r²SCAN ΔSCF on r²SCAN+rVV10 geometries predicts that an N atom (in C16H41HfN4; bonded to H, 2 C and Hf; donating an H bond to O) of reacted Hf(NEt2)4 (turned into C16H41HfN4 (with H from the slab, on O)) on hydroxylated (-111) surface of monoclinic ZrO$_2$ with 4.5 bridging OH groups per nm² (at a coverage of 0.56/nm²) (remark: not checked against measurements; other products may be lower) has a core-level N 1s binding-energy shift (relative to N bonded to 2 C and Hf in gaseous Hf(NEt2)4) of 1.48 eV, an initial-state part of the N 1s shift (relative to N bonded to 2 C and Hf in gaseous Hf(NEt2)4) of 1.92 eV and a final-state (screening) part of the N 1s shift (relative to N bonded to 2 C and Hf in gaseous Hf(NEt2)4) of -0.44 eV.
BEEF-vdW on rev-vdW-DF2 geometries predicts that an ordered monolayer of the phosphonic acid C11H25O3P (R-PO(OH)2 → RPO3H* + H*, R = undecyl, H* on a surface anion) on bare (10-10)-oriented GaN surface (coverage 3.04 molecules nm⁻², 1 per surface cell) (remark: this kind of calculation missed its lab check; such changes were mostly too negative; protons moved, so the layer isn't quite the equation's product) has a change in work function on coating (the step in the vacuum level, with no band bending) of 0.61 eV.
r²SCAN+rVV10 gives the etch step *Sr + *OH + HF(g) + HF(g) → *Sr-F + HF(g) + H2O(g) (HF turning OH into H2O, with a second HF as the proton's relay, with its F going to Sr) on hydroxylated tetragonal SrTiO3(001), SrO-ended, with 3.3 OH that bridge two Sr and 3.3 lattice OH per nm² (1.21 nm² cell) (remark: other bonds change too; the surface is metastable, as it has a lower form) a zero-point correction to the reaction energy (from the separated reactants to the separated products) of 0.01 eV.
r²SCAN+rVV10 gives the etch reaction LaCl3(s) + 2 PEt3(g) → LaCl3(PEt3)2(g) of LaCl$_3$ bulk (space group P63/m) an overall reaction energy per atom removed of 1.13 eV.